Relaxed structures from a DFT study of these cases:
- a Si dangling bond (backed by three O) with added H near the interface of SiO2 on Si(110) (model 2)
- a Si dangling bond (backed by three O) near the interface of SiO2 on Si(110) (model 2)

They can include metastable forms and reference structures, such as a clean host or a free molecule. Learned potentials proposed many of the starting structures, and made any amorphous part.

A periodic cell (H5O73Si153, charge +1), relaxed in r2SCAN:
231
Lattice="10.8886 0 0 0 11.5491 0 0.126 0.4346 30.8014" pbc="T T T"
Si 4.122 6.353 0.434
O 0.711 4.474 0.487
O 9.367 5.939 0.463
O 9.487 10.413 0.474
O 5.566 7.04 0.744
O 5.723 0.174 0.841
H 0.549 7.691 0.806
O 7.429 8.904 1.124
Si 2.683 2.062 1.65
Si 1.317 0.095 1.673
Si 8.13 2.247 1.717
Si 8.409 10.096 1.682
Si 6.765 4.095 1.773
Si 8.332 5.875 1.774
Si 6.736 7.563 1.76
Si 1.469 4.077 1.892
Si 2.615 9.69 1.886
Si 6.901 0.297 1.986
Si 1.302 7.785 2.094
Si 2.77 5.969 2.233
Si 4.086 2.082 3.63
Si 9.546 2.101 3.65
Si 0.016 0.156 3.662
Si 5.454 4.021 3.744
Si 4.147 9.777 3.701
Si 9.532 9.777 3.742
Si 5.488 0.184 3.838
Si 0.049 3.993 3.772
Si 9.528 5.874 3.793
Si 5.549 7.873 3.8
Si 10.81 7.822 3.911
Si 4.188 5.97 4.019
Si 1.39 0.167 5.603
Si 2.766 2.081 5.615
Si 8.21 2.085 5.629
Si 2.767 9.789 5.637
Si 1.406 3.998 5.703
Si 6.814 3.976 5.677
Si 8.157 5.905 5.692
Si 1.392 7.865 5.74
Si 6.866 7.879 5.722
Si 8.191 9.819 5.684
Si 6.825 0.182 5.752
Si 2.742 5.936 5.831
Si 0.051 0.169 7.561
Si 4.097 2.081 7.587
Si 9.566 2.085 7.568
Si 0.037 4.007 7.622
Si 5.464 3.996 7.62
Si 9.559 5.929 7.596
Si 5.475 7.868 7.624
Si 10.911 7.869 7.637
Si 4.107 9.792 7.594
Si 9.567 9.805 7.6
Si 5.466 0.169 7.656
Si 4.123 5.934 7.709
Si 1.39 0.169 9.504
Si 2.748 2.093 9.53
Si 8.206 2.088 9.505
Si 6.84 4.005 9.541
Si 8.2 5.932 9.521
Si 1.391 7.864 9.547
Si 6.846 7.866 9.536
Si 2.749 9.792 9.526
Si 8.204 9.796 9.53
Si 6.841 0.167 9.56
Si 1.39 4.015 9.561
Si 2.752 5.938 9.609
Si 10.915 0.173 11.428
Si 9.56 2.102 11.434
Si 5.476 0.172 11.474
Si 4.12 2.095 11.463
Si 5.485 4.016 11.487
Si 10.93 4.015 11.497
Si 4.123 5.933 11.518
Si 9.556 5.936 11.45
Si 5.475 7.865 11.452
Si 10.919 7.861 11.454
Si 4.119 9.793 11.452
Si 9.56 9.79 11.459
Si 1.417 7.843 13.349
Si 1.407 11.719 13.335
Si 6.847 0.192 13.385
Si 2.787 2.078 13.413
Si 8.195 2.119 13.353
Si 1.412 3.997 13.44
Si 6.823 4.034 13.44
Si 8.192 5.954 13.369
Si 6.81 7.875 13.38
Si 2.752 9.791 13.375
Si 8.175 9.799 13.373
Si 2.773 5.92 13.451
Si 10.946 7.878 15.239
Si 10.924 11.721 15.234
Si 9.55 2.099 15.265
Si 9.58 5.924 15.266
Si 5.417 7.888 15.289
Si 9.58 9.779 15.257
Si 4.106 9.861 15.309
Si 5.539 11.696 15.334
Si 4.138 2.08 15.371
Si 5.471 4.014 15.412
Si 10.933 4.005 15.371
Si 4.074 5.939 15.432
Si 8.153 5.84 17.128
Si 6.838 7.789 17.141
Si 1.469 8.082 17.103
Si 1.304 0.335 17.203
Si 8.188 1.986 17.183
Si 6.961 11.561 17.238
Si 2.737 2.182 17.288
Si 8.378 9.591 17.268
Si 2.816 9.984 17.287
Si 6.774 3.918 17.405
Si 1.313 4.08 17.395
Si 2.644 6.041 17.354
O 0.114 0.586 18.349
O 9.505 9.293 18.483
Si 9.833 1.644 18.817
Si 10.905 8.481 18.839
Si 9.415 5.803 19.074
Si 5.516 7.782 19.074
Si 5.604 11.804 19.129
Si 4.319 9.817 19.175
Si 4.006 1.972 19.274
Si 10.677 3.783 19.26
Si 3.966 6.004 19.306
O 10.607 6.937 19.25
Si 5.299 4.032 19.391
O 0.85 9.218 20.044
O 9.209 0.98 20.193
O 6.649 7.616 20.266
O 6.583 0.617 20.427
H 3.52 9.78 20.429
Si 7.974 6.748 20.641
O 1.517 11.661 20.884
Si 7.879 1.391 21.013
O 7.792 3.006 20.968
Si 2.647 1.275 21.156
Si 6.698 4.146 21.338
O 8.977 7.867 21.28
Si 0.978 10.198 21.329
Si 0.714 3.753 21.414
Si 2.861 5.943 21.435
O 1.427 5.205 21.453
O 1.821 2.584 21.63
O 7.452 5.567 21.639
O 10.359 10.143 21.961
O 2.564 7.328 22.206
Si 9.114 9.153 22.223
O 7.719 9.977 22.267
O 3.612 0.771 22.37
O 3.836 5.049 22.374
O 2.029 9.764 22.503
O 7.938 1.009 22.582
O 10.606 3.651 22.736
O 6.029 3.815 22.805
Si 2.79 8.547 23.223
Si 7.337 11.219 23.236
Si 4.946 4.792 23.507
O 4.423 8.616 23.463
O 5.764 11.271 23.534
O 9.307 8.493 23.695
Si 4.399 0.588 23.77
O 5.585 6.222 23.942
H 4.776 1.874 24.333
Si 0.1 3.43 24.291
O 1.711 3.533 24.416
Si 5.314 7.715 24.487
O 8.184 11.021 24.612
O 2.174 8.365 24.737
O 6.791 8.379 24.741
O 4.274 4.083 24.805
Si 8.347 7.995 24.849
O 10.565 1.965 24.859
O 3.462 11.353 24.874
O 2.489 5.905 25.179
O 8.616 6.475 25.185
Si 2.763 4.33 25.336
O 10.312 4.514 25.317
Si 2.809 7.337 25.831
O 4.426 7.614 25.868
O 9.033 9.013 26.109
Si 8.617 10.689 26.094
Si 9.652 5.702 26.164
Si 10.26 1.611 26.412
Si 3.318 11.47 26.487
O 9.893 11.55 26.549
O 10.757 6.802 26.613
H 9.848 8.717 26.574
O 8.92 2.397 26.811
O 3.154 1.463 26.925
O 2.496 3.941 26.881
O 6.483 1.436 27.033
O 7.357 10.546 27.044
O 1.991 10.679 27.01
O 4.724 10.95 27.142
O 6.77 3.927 27.2
O 0.623 2.055 27.34
O 6.619 6.662 27.282
H 5.691 6.903 27.366
O 2.262 7.343 27.358
O 8.839 5.372 27.517
Si 2.162 2.533 27.612
Si 7.516 2.548 27.595
Si 6.175 11.503 27.584
Si 7.251 5.313 27.889
Si 0.726 7.291 27.908
O 0.339 8.871 28.082
Si 1.284 10.183 28.397
O 7.903 2.466 29.176
O 2.495 2.742 29.18
O 0.339 6.399 29.191
O 0.343 11.207 29.198
O 6.433 11.57 29.158
O 2.494 9.89 29.372
O 6.943 5.135 29.468
O 9.743 4.209 29.814
O 3.98 0.787 29.9
O 5.131 3.096 29.959
O 10.24 1.694 30.206
Si 3.686 2.36 30.246
Si 9.072 2.8 30.283
O 4.5 5.474 30.334
O 3.432 7.816 30.297
Si 5.316 11.502 30.3
Si 10.539 5.496 30.385
O 4.94 9.945 30.364
Si 5.802 4.507 30.461
Si 3.429 9.412 30.577
Si 10.794 11.795 30.66

A periodic cell (H5O73Si153, charge -1), relaxed in r2SCAN:
231
Lattice="10.8886 0 0 0 11.5491 0 0.126 0.4346 30.8014" pbc="T T T"
O 9.421 5.904 0.45
Si 4.085 6.443 0.376
O 0.582 4.241 0.622
O 9.499 10.401 0.561
O 5.541 7.075 0.748
H 0.504 7.726 0.815
O 5.726 0.178 0.875
O 7.411 8.926 1.164
Si 1.313 0.089 1.684
Si 2.698 2.039 1.664
Si 8.356 5.875 1.729
Si 6.735 7.56 1.743
Si 8.401 10.104 1.724
Si 8.096 2.247 1.751
Si 6.754 4.117 1.765
Si 2.623 9.701 1.866
Si 6.887 0.297 2.024
Si 1.479 4.029 1.96
Si 1.286 7.817 2.08
Si 2.735 5.986 2.176
Si 4.096 2.077 3.634
Si 0.016 0.164 3.669
Si 9.538 2.105 3.664
Si 5.447 4.033 3.736
Si 4.135 9.764 3.693
Si 0.048 3.994 3.824
Si 9.529 5.882 3.778
Si 5.542 7.858 3.795
Si 9.532 9.782 3.775
Si 5.473 0.167 3.865
Si 10.812 7.829 3.913
Si 4.154 5.969 3.978
Si 1.388 0.171 5.606
Si 2.768 2.084 5.617
Si 8.201 2.091 5.635
Si 2.765 9.788 5.635
Si 1.405 3.999 5.738
Si 6.806 3.987 5.671
Si 8.16 5.909 5.682
Si 1.387 7.868 5.742
Si 6.859 7.875 5.719
Si 8.184 9.818 5.701
Si 6.822 0.183 5.766
Si 2.737 5.941 5.818
Si 0.049 0.174 7.562
Si 4.096 2.087 7.589
Si 9.56 2.089 7.572
Si 0.033 4.01 7.644
Si 5.463 4.003 7.617
Si 9.556 5.933 7.591
Si 5.472 7.873 7.623
Si 10.91 7.872 7.638
Si 4.102 9.796 7.593
Si 9.565 9.807 7.609
Si 5.462 0.173 7.664
Si 4.12 5.94 7.697
Si 1.387 0.175 9.505
Si 2.748 2.099 9.533
Si 8.204 2.094 9.508
Si 6.837 4.012 9.538
Si 8.198 5.938 9.515
Si 1.389 7.869 9.547
Si 6.843 7.872 9.533
Si 2.748 9.798 9.525
Si 8.203 9.801 9.535
Si 6.838 0.173 9.565
Si 1.389 4.021 9.574
Si 2.752 5.944 9.602
Si 10.914 0.181 11.428
Si 9.559 2.11 11.435
Si 9.553 5.944 11.444
Si 5.475 7.873 11.45
Si 5.476 0.18 11.477
Si 4.119 2.103 11.465
Si 5.486 4.024 11.483
Si 10.93 4.023 11.505
Si 4.122 5.941 11.512
Si 10.919 7.868 11.454
Si 4.117 9.8 11.452
Si 9.559 9.797 11.46
Si 1.416 7.852 13.348
Si 1.408 11.729 13.332
Si 6.847 0.203 13.384
Si 2.788 2.088 13.416
Si 8.197 2.129 13.353
Si 1.411 4.007 13.444
Si 6.823 4.043 13.435
Si 2.775 5.93 13.446
Si 8.194 5.965 13.363
Si 6.809 7.885 13.378
Si 2.752 9.8 13.374
Si 8.176 9.81 13.373
Si 0.062 7.891 15.241
Si 10.932 11.735 15.232
Si 9.553 2.108 15.262
Si 9.583 5.935 15.256
Si 5.417 7.902 15.285
Si 9.585 9.794 15.251
Si 4.106 9.875 15.305
Si 5.54 11.709 15.33
Si 4.135 2.092 15.377
Si 5.471 4.023 15.405
Si 10.935 4.016 15.374
Si 4.073 5.949 15.426
Si 8.145 5.849 17.103
Si 6.845 7.806 17.129
Si 1.479 8.099 17.101
Si 1.315 0.353 17.201
Si 8.191 1.994 17.178
Si 6.955 11.574 17.234
Si 2.744 2.203 17.304
Si 2.645 6.051 17.346
Si 8.385 9.608 17.259
Si 2.825 10 17.287
Si 6.774 3.924 17.392
Si 1.306 4.093 17.403
O 0.12 0.604 18.336
O 9.524 9.316 18.456
Si 9.835 1.655 18.816
Si 10.913 8.494 18.838
Si 9.407 5.816 19.041
Si 5.599 0.283 19.128
Si 5.516 7.794 19.055
O 10.618 6.933 19.18
Si 4.329 9.834 19.174
Si 3.999 1.999 19.304
Si 10.656 3.801 19.259
Si 3.982 6.016 19.281
Si 5.323 4.05 19.383
O 0.863 9.213 20.04
O 9.219 0.977 20.18
O 6.625 7.6 20.255
O 6.598 0.654 20.393
H 3.527 9.78 20.422
Si 7.989 6.784 20.61
O 7.833 3.02 20.924
O 1.543 11.642 20.878
Si 7.896 1.4 21.013
O 8.993 7.955 21.121
Si 2.619 1.294 21.195
Si 6.753 4.168 21.317
O 1.462 5.22 21.35
Si 1.003 10.181 21.348
Si 0.685 3.805 21.417
Si 2.898 5.945 21.412
O 1.732 2.582 21.602
O 7.513 5.586 21.61
O 10.389 10.139 21.966
O 2.6 7.315 22.188
Si 9.126 9.15 22.201
O 7.763 10.016 22.229
O 3.864 5.002 22.303
O 3.563 0.853 22.428
O 2.07 9.737 22.492
O 7.943 1.027 22.57
O 10.6 3.808 22.741
O 6.071 3.819 22.758
Si 2.824 8.522 23.239
Si 7.337 11.224 23.232
O 5.738 11.259 23.348
O 4.452 8.597 23.439
Si 4.964 4.774 23.466
O 9.285 8.352 23.57
Si 4.433 0.577 23.78
O 5.575 6.203 23.893
H 4.887 1.836 24.346
Si 10.986 3.561 24.309
O 1.72 3.568 24.366
Si 5.361 7.705 24.468
O 8.049 11.069 24.65
O 4.301 4.016 24.728
O 2.202 8.306 24.729
O 6.827 8.343 24.676
O 10.503 2.106 24.815
Si 8.424 8.062 24.895
O 3.56 11.317 24.886
O 2.579 5.87 25.16
Si 2.81 4.293 25.305
O 8.674 6.528 25.257
O 10.389 4.636 25.366
O 4.469 7.601 25.845
Si 2.849 7.303 25.85
O 9.092 9.058 25.971
Si 8.691 10.614 26.064
Si 9.713 5.812 26.257
Si 10.249 1.687 26.367
O 9.847 11.683 26.389
Si 3.44 11.33 26.527
O 2.609 3.833 26.83
O 10.855 6.808 26.783
O 8.994 2.546 26.895
O 3.183 1.319 26.991
O 6.584 1.435 27.032
O 2.279 10.374 27.018
O 4.915 10.921 27.101
O 7.539 10.561 27.171
O 0.664 2.054 27.266
O 6.777 3.947 27.256
O 6.602 6.676 27.296
H 5.663 6.887 27.282
H 10.999 9.986 27.258
O 2.363 7.215 27.38
Si 2.208 2.448 27.581
Si 7.557 2.576 27.619
O 8.852 5.419 27.575
Si 6.325 11.494 27.604
Si 7.266 5.351 27.905
Si 0.875 7.141 28.095
Si 1.139 10.053 28.301
O 0.712 8.512 28.861
O 7.858 2.421 29.219
O 2.496 2.738 29.159
O 0.527 5.997 29.207
O 0.295 11.172 29.237
O 6.48 11.6 29.199
O 2.465 10.184 29.395
O 6.945 5.184 29.494
O 4.032 0.839 29.916
O 9.642 4.147 29.859
O 5.107 3.164 29.979
Si 3.681 2.388 30.23
O 3.399 7.91 30.25
O 10.219 1.67 30.305
Si 9.022 2.731 30.32
O 4.485 5.55 30.305
Si 5.341 11.526 30.304
Si 10.552 5.352 30.407
O 4.928 9.982 30.391
Si 5.779 4.575 30.451
Si 3.37 9.524 30.482
Si 10.797 11.749 30.661

A periodic cell (H5O73Si153, charge -1), relaxed in r2SCAN:
231
Lattice="10.8886 0 0 0 11.5491 0 0.126 0.4346 30.8014" pbc="T T T"
Si 4.109 6.374 0.418
O 9.339 5.892 0.509
O 9.484 10.385 0.54
O 0.657 4.431 0.553
O 5.755 0.245 0.841
O 5.553 7.032 0.777
H 0.518 7.692 0.817
O 7.425 8.886 1.178
Si 2.671 2.061 1.643
Si 1.3 0.098 1.682
Si 8.138 2.242 1.724
Si 8.392 10.086 1.721
Si 6.743 4.07 1.787
Si 8.307 5.842 1.8
Si 6.725 7.542 1.785
Si 1.458 4.066 1.923
Si 2.597 9.696 1.883
Si 6.904 0.306 2.006
Si 1.286 7.79 2.093
Si 2.752 5.973 2.219
Si 4.066 2.072 3.63
Si 10.897 0.154 3.675
Si 9.539 2.099 3.662
Si 4.125 9.769 3.702
Si 5.47 0.173 3.843
Si 0.042 3.988 3.805
Si 5.437 4.008 3.753
Si 9.516 5.865 3.813
Si 5.527 7.862 3.816
Si 9.525 9.774 3.773
Si 10.799 7.815 3.917
Si 4.166 5.959 4.013
Si 1.377 0.158 5.614
Si 2.756 2.07 5.622
Si 8.195 2.078 5.634
Si 2.755 9.78 5.643
Si 1.397 3.987 5.726
Si 6.796 3.968 5.685
Si 8.143 5.896 5.706
Si 1.379 7.855 5.744
Si 6.85 7.87 5.733
Si 8.175 9.81 5.701
Si 6.809 0.174 5.757
Si 2.73 5.927 5.833
Si 0.038 0.159 7.568
Si 4.084 2.07 7.594
Si 9.551 2.074 7.574
Si 5.452 3.985 7.628
Si 10.912 3.995 7.637
Si 9.545 5.918 7.606
Si 5.462 7.859 7.635
Si 10.899 7.858 7.64
Si 4.093 9.781 7.6
Si 9.553 9.794 7.612
Si 5.454 0.158 7.662
Si 4.111 5.924 7.711
Si 1.376 0.156 9.511
Si 2.736 2.081 9.537
Si 8.194 2.076 9.511
Si 6.827 3.993 9.547
Si 8.188 5.919 9.531
Si 6.833 7.854 9.544
Si 2.737 9.78 9.53
Si 8.192 9.783 9.539
Si 6.828 0.155 9.565
Si 1.376 4.003 9.573
Si 2.74 5.925 9.611
Si 1.377 7.851 9.55
Si 9.547 2.088 11.439
Si 10.904 11.708 11.434
Si 4.107 2.081 11.469
Si 5.475 4.001 11.491
Si 10.919 4.001 11.508
Si 4.11 5.918 11.519
Si 9.543 5.922 11.458
Si 10.907 7.847 11.457
Si 5.463 7.85 11.459
Si 4.106 9.778 11.457
Si 9.548 9.776 11.465
Si 5.464 11.708 11.477
Si 1.405 7.827 13.348
Si 1.397 11.703 13.338
Si 2.777 2.063 13.42
Si 8.185 2.104 13.356
Si 1.399 3.982 13.45
Si 6.81 4.018 13.443
Si 8.181 5.938 13.377
Si 6.797 7.859 13.387
Si 2.742 9.775 13.379
Si 8.162 9.784 13.376
Si 6.834 11.727 13.386
Si 2.763 5.904 13.451
Si 10.935 7.86 15.236
Si 10.916 11.705 15.236
Si 9.54 2.081 15.266
Si 9.569 5.905 15.272
Si 5.406 7.871 15.296
Si 4.094 9.845 15.312
Si 9.571 9.764 15.254
Si 5.528 11.68 15.334
Si 4.125 2.064 15.38
Si 5.462 3.997 15.413
Si 10.923 3.987 15.381
Si 4.061 5.92 15.43
Si 8.147 5.819 17.135
Si 6.831 7.767 17.144
Si 1.462 8.06 17.093
Si 1.299 0.319 17.206
Si 8.178 1.97 17.181
Si 6.948 11.546 17.234
Si 2.729 2.168 17.303
Si 2.632 6.018 17.347
Si 8.367 9.573 17.262
Si 2.807 9.962 17.29
Si 6.763 3.9 17.403
Si 1.293 4.058 17.412
O 0.098 0.573 18.332
O 9.504 9.278 18.457
Si 9.82 1.628 18.821
Si 10.903 8.47 18.833
Si 9.409 5.791 19.086
Si 5.5 7.749 19.071
Si 5.584 11.79 19.121
O 10.61 6.919 19.218
Si 4.316 9.793 19.171
Si 3.995 1.967 19.292
Si 10.661 3.761 19.286
Si 3.951 5.977 19.292
Si 5.297 4.021 19.382
O 0.87 9.216 19.999
O 9.19 0.946 20.176
O 6.623 7.567 20.26
O 6.575 0.591 20.396
H 3.519 9.758 20.42
Si 7.975 6.747 20.654
O 7.78 2.981 20.899
O 1.54 11.639 20.857
Si 7.862 1.366 21.005
Si 2.643 1.259 21.188
O 8.962 7.901 21.224
Si 6.703 4.122 21.328
Si 1.018 10.164 21.323
O 1.416 5.179 21.39
Si 2.855 5.908 21.424
Si 0.694 3.735 21.455
O 1.793 2.555 21.648
O 7.484 5.527 21.613
O 10.4 10.118 21.931
O 2.578 7.305 22.136
Si 9.149 9.138 22.25
O 3.833 4.975 22.302
O 7.782 10.008 22.285
O 3.625 0.771 22.378
O 2.107 9.722 22.43
O 7.906 1.028 22.568
O 10.582 3.664 22.753
O 6.008 3.76 22.759
Si 2.829 8.492 23.217
Si 7.364 11.226 23.278
O 4.471 8.555 23.374
Si 4.934 4.766 23.473
O 5.773 11.259 23.514
O 9.388 8.416 23.654
Si 4.42 0.579 23.789
O 5.647 6.179 23.774
H 4.811 1.872 24.324
Si 10.971 3.52 24.337
O 1.67 3.792 24.409
Si 5.41 7.67 24.381
O 6.871 8.363 24.558
O 8.205 11.134 24.639
O 2.226 8.362 24.685
O 4.245 4.094 24.769
O 10.639 2.019 24.884
Si 8.436 8.078 24.907
O 3.467 11.373 24.887
O 2.687 6.097 25.238
O 10.181 4.526 25.328
O 8.593 6.529 25.259
Si 2.771 4.53 25.358
O 4.672 7.51 25.808
Si 2.97 7.606 26.039
O 9.032 9.052 26.059
Si 8.665 10.621 26.096
Si 9.628 5.753 26.22
Si 10.267 1.623 26.419
Si 3.306 11.515 26.502
O 9.892 11.585 26.562
O 10.823 6.707 26.674
H 3.117 8.922 26.722
O 8.927 2.435 26.812
O 3.185 1.539 26.88
O 2.477 4 26.864
H 5.731 6.913 26.947
O 6.459 1.494 27.043
O 7.371 10.613 27.042
O 1.911 10.887 27.061
O 6.756 3.974 27.229
O 4.713 11.022 27.174
O 0.622 2.091 27.366
O 6.521 6.717 27.495
O 2.344 6.95 27.501
Si 2.167 2.584 27.564
Si 7.517 2.589 27.576
O 8.818 5.406 27.584
Si 6.189 11.542 27.566
Si 7.227 5.366 27.923
Si 0.827 7.179 27.938
O 0.573 8.774 28.169
Si 1.347 10.162 28.4
O 7.889 2.458 29.172
O 2.506 2.765 29.155
O 6.431 11.598 29.157
O 0.318 6.37 29.267
O 0.341 11.091 29.27
O 2.628 10.036 29.351
O 6.977 5.114 29.526
O 9.743 4.166 29.846
O 3.984 0.804 29.944
O 5.126 3.107 29.982
O 10.204 1.633 30.215
Si 3.674 2.38 30.22
Si 9.058 2.763 30.264
O 3.435 7.869 30.314
Si 5.341 11.543 30.308
O 4.492 5.482 30.352
Si 10.517 5.468 30.403
Si 5.798 4.518 30.462
O 4.993 9.986 30.489
Si 3.466 9.465 30.569
Si 10.779 11.745 30.668

A periodic cell (H5O73Si153, charge +1), relaxed in r2SCAN:
231
Lattice="10.8886 0 0 0 11.5491 0 0.126 0.4346 30.8014" pbc="T T T"
O 9.386 5.917 0.45
Si 4.138 6.373 0.437
O 0.707 4.429 0.509
O 9.523 10.391 0.488
O 5.595 7.026 0.75
O 5.818 0.325 0.813
H 0.541 7.693 0.809
O 7.458 8.904 1.136
Si 1.313 0.132 1.7
Si 2.704 2.076 1.665
Si 8.181 2.267 1.742
Si 8.432 10.096 1.691
Si 6.78 4.095 1.756
Si 8.354 5.868 1.763
Si 6.761 7.561 1.763
Si 1.485 4.081 1.911
Si 2.575 9.707 1.912
Si 6.954 0.325 2.006
Si 1.291 7.786 2.099
Si 2.777 5.983 2.229
Si 4.108 2.087 3.637
Si 0.021 0.172 3.687
Si 9.572 2.126 3.68
Si 5.471 4.03 3.735
Si 4.15 9.783 3.697
Si 5.504 0.183 3.832
Si 0.075 4.011 3.797
Si 9.536 5.876 3.794
Si 5.558 7.879 3.796
Si 9.544 9.787 3.756
Si 10.812 7.825 3.922
Si 4.198 5.976 4.014
Si 1.405 0.175 5.615
Si 2.782 2.088 5.62
Si 8.213 2.096 5.638
Si 2.778 9.795 5.641
Si 1.427 4.008 5.721
Si 6.818 3.986 5.678
Si 8.162 5.912 5.693
Si 1.403 7.872 5.742
Si 6.871 7.888 5.722
Si 8.198 9.826 5.691
Si 6.833 0.188 5.754
Si 2.759 5.947 5.835
Si 0.058 0.177 7.567
Si 4.107 2.088 7.593
Si 9.574 2.093 7.574
Si 0.045 4.015 7.628
Si 5.47 4.004 7.622
Si 9.566 5.936 7.595
Si 0.031 7.875 7.638
Si 5.484 7.877 7.628
Si 4.115 9.798 7.598
Si 9.576 9.811 7.604
Si 5.473 0.175 7.658
Si 4.134 5.944 7.714
Si 1.396 0.175 9.509
Si 2.753 2.099 9.533
Si 8.212 2.095 9.508
Si 6.846 4.012 9.541
Si 8.207 5.938 9.521
Si 1.396 7.87 9.549
Si 6.854 7.873 9.538
Si 2.754 9.798 9.527
Si 8.211 9.802 9.533
Si 6.848 0.173 9.561
Si 1.396 4.022 9.566
Si 2.757 5.945 9.611
Si 10.918 0.178 11.43
Si 9.564 2.108 11.436
Si 5.48 0.177 11.472
Si 4.124 2.101 11.465
Si 5.489 4.021 11.485
Si 10.934 4.021 11.5
Si 4.127 5.939 11.518
Si 9.56 5.942 11.45
Si 5.479 7.87 11.452
Si 10.922 7.867 11.455
Si 4.123 9.798 11.453
Si 9.565 9.795 11.461
Si 1.419 7.848 13.348
Si 1.41 11.724 13.335
Si 6.849 0.197 13.382
Si 2.789 2.083 13.414
Si 8.196 2.124 13.351
Si 1.414 4.002 13.441
Si 6.825 4.039 13.438
Si 2.776 5.925 13.45
Si 8.194 5.959 13.368
Si 6.812 7.88 13.38
Si 2.754 9.796 13.374
Si 8.176 9.804 13.373
Si 10.946 7.883 15.237
Si 10.924 11.725 15.232
Si 9.551 2.102 15.261
Si 9.581 5.928 15.264
Si 5.418 7.893 15.287
Si 9.58 9.784 15.256
Si 4.106 9.865 15.307
Si 5.539 11.7 15.329
Si 4.139 2.084 15.372
Si 5.471 4.018 15.408
Si 10.932 4.009 15.369
Si 4.074 5.943 15.429
Si 8.152 5.843 17.124
Si 6.838 7.793 17.139
Si 1.467 8.085 17.101
Si 1.305 0.338 17.2
Si 8.187 1.988 17.177
Si 6.958 11.563 17.232
Si 2.735 2.187 17.288
Si 2.639 6.044 17.347
Si 8.379 9.594 17.266
Si 2.814 9.987 17.283
Si 6.773 3.921 17.398
Si 1.309 4.083 17.393
O 0.116 0.588 18.347
O 9.508 9.298 18.476
Si 9.831 1.644 18.809
Si 10.904 8.482 18.838
Si 9.409 5.808 19.072
Si 5.508 7.784 19.067
Si 5.596 11.808 19.118
O 10.607 6.936 19.241
Si 4.315 9.82 19.169
Si 4.002 1.979 19.275
Si 10.668 3.784 19.254
Si 3.961 6.006 19.295
Si 5.298 4.039 19.378
O 0.853 9.213 20.042
O 9.206 0.978 20.184
O 6.627 7.609 20.267
O 6.578 0.623 20.412
H 3.519 9.781 20.424
Si 7.967 6.762 20.637
O 7.797 3.019 20.924
O 1.53 11.652 20.887
Si 7.872 1.403 20.99
Si 2.646 1.276 21.162
O 8.961 7.906 21.237
Si 6.703 4.154 21.316
Si 0.982 10.19 21.331
Si 0.706 3.753 21.405
O 1.422 5.202 21.431
Si 2.862 5.93 21.424
O 1.799 2.573 21.64
O 7.457 5.571 21.631
O 10.364 10.152 21.958
O 2.574 7.307 22.21
Si 9.116 9.158 22.227
O 7.735 10.01 22.285
O 3.614 0.777 22.381
O 3.82 5.006 22.352
O 2.034 9.747 22.502
O 7.916 1.051 22.564
O 10.598 3.679 22.736
O 6.03 3.796 22.775
Si 2.806 8.533 23.218
Si 7.35 11.257 23.24
O 4.438 8.61 23.441
Si 4.942 4.766 23.479
O 5.776 11.287 23.562
O 9.323 8.464 23.663
Si 4.393 0.578 23.782
O 5.57 6.196 23.902
Si 10.98 3.46 24.287
H 4.742 1.857 24.377
O 1.702 3.529 24.423
Si 5.346 7.698 24.448
O 8.23 11.143 24.609
O 6.817 8.341 24.68
O 2.203 8.354 24.739
O 10.55 1.972 24.839
O 4.278 4.051 24.781
Si 8.401 8.017 24.889
O 3.437 11.325 24.87
O 2.514 5.888 25.18
O 8.668 6.472 25.177
Si 2.778 4.315 25.328
O 10.29 4.468 25.367
Si 2.844 7.322 25.829
O 4.462 7.593 25.84
Si 8.597 10.537 26.022
O 8.992 8.993 26.075
Si 9.693 5.736 26.178
Si 10.271 1.653 26.385
H 10.914 10.941 26.373
O 10.066 11.44 26.433
Si 3.303 11.421 26.481
O 10.871 6.739 26.62
O 8.822 2.098 26.828
O 3.116 1.402 26.944
O 2.526 3.904 26.873
O 1.922 10.651 26.993
O 7.43 10.73 27.054
O 4.715 10.9 27.125
O 6.291 1.503 27.159
O 6.869 3.931 27.151
O 6.636 6.652 27.248
O 0.607 2.065 27.335
H 5.696 6.861 27.256
O 2.325 7.336 27.363
O 8.887 5.41 27.542
Si 2.172 2.517 27.619
Si 7.458 2.514 27.631
Si 6.138 11.513 27.605
Si 7.294 5.326 27.866
Si 0.783 7.26 27.925
O 0.473 8.816 28.274
Si 1.392 10.131 28.482
O 7.885 2.473 29.198
O 2.488 2.713 29.187
O 0.401 6.331 29.193
O 6.421 11.474 29.173
O 2.729 9.99 29.312
O 0.457 11.181 29.258
O 6.946 5.133 29.436
O 9.763 4.177 29.808
O 4.021 0.798 29.934
O 5.117 3.128 29.927
O 10.211 1.642 30.15
Si 3.697 2.369 30.254
Si 9.08 2.782 30.29
O 4.507 5.502 30.325
O 3.462 7.87 30.322
Si 5.806 4.528 30.439
Si 10.562 5.466 30.379
Si 5.359 11.533 30.363
Si 3.477 9.459 30.635
O 5.002 9.99 30.609
Si 10.817 11.791 30.682
